DFT results

Measurements on Ca2B2O5 (P21/c) find a formation enthalpy of -2734.4 kJ/mol (298 K). r2SCAN gives Ca2B2O5 (P-1) an E_form of -3.04 eV/atom.